First-principles data

| crystal | space group | system | method | remark | calculated energy band gap [eV] |
|---|---|---|---|---|---|
| PbPo | Fm-3m | (001) facet, slab thickness = 6.6 Å | GGA-PBEsol | - | 0.86 |
| TlGeSbBr6 | P312 | (11-20) facet, slab thickness = 10.7 Å | HSE | doubtful: the cells may differ in a second way, such as a distortion that only some of them made, so their differences needn't come from the stated change | 3.00 |
| hafnium palladium silicide (Hf2PdSi2) | Immm | (100) facet, slab thickness = 7.6 Å | HSE | - | 0.00 |
| scandium ruthenium arsenide (ScRu2As2) | Fmmm | - | HSE | - | 0.00 |
| intermetallic Ti6TaIn5 | Cmmm | (010) facet, slab thickness = 6.6 Å | r²SCAN+D3(BJ) | - | 0.00 |
| intermetallic ScPt2Zn2Ga2 | R-3m | (0001) facet, slab thickness = 6.9 Å | HSE | - | 0.00 |
| intermetallic Ca3Mg4Sc | P4/mmm | - | HSE | - | 0.00 |
| Ba2SrS3 | P-3m1 | (10-10) surface, 3.8 Å film | AM05 | - | 1.60 |
| zirconium titanium ruthenium nitride (Zr2Ti3RuN6) | C2/m | - | HSE | - | 0.00 |
| francium bismuth fluoride (Fr2BiF6) | - | (10-11) thin film, slab thickness of about 8 Å, indexed in the ordered cell, F atoms nearest the surface replaced with Br | HISS | - | 0.00 |
| cesium tin mercury bromide (Cs2SnHgBr6) | R-3 | - | HSE | - | 0.82 |
| Au2Ag7Ga2 | C2/m | (010) surface, 8.0 Å film | HISS | - | 0.00 |
| intermetallic CaMg3Zn | P2_1/m | (001) facet, slab thickness = 7.8 Å | HSE | - | 0.00 |
| SrCa5SeTe5 | Cm | - | HSE | - | 2.38 |
| Sc4Te4Se | C2/m | (110) facet, slab thickness = 15.1 Å | HISS | - | 0.00 |
| intermetallic In2CuAu3Sn3 | P3m1 | (11-20) facet, slab thickness = 9.2 Å | HSE | - | 0.00 |
| tantalum titanium oxide (Ta2TiO6) | P4_2/mnm | - | HSE | - | 0.00 |
| MgSc2N | P63/mmc | (10-10) surface, 5.5 Å film | LDA | - | 0.00 |
| strontium tin telluride (SrSn5Te6) | C2/m | (010) facet, slab thickness = 13.5 Å | HSE | - | 0.84 |
| intermetallic MgLa2 | Cmcm | (100) facet, slab thickness = 3.8 Å | HSE12s | - | 0.00 |
| intermetallic Mg5Rh4Ga2 | P-1 | (001) facet, slab thickness = 7.5 Å | HSE | - | 0.00 |
| intermetallic WCo4Al | P-3m1 | (10-10) facet, slab thickness = 8.0 Å | HISS | - | 0.00 |
| intermetallic ScZr3In3 | P6_3/m | (0001) facet, slab thickness = 7.3 Å | GGA-PBEsol | - | 0.00 |
| Na2Li2CaBi2 | R-3m | - | MS0 | - | 0.56 |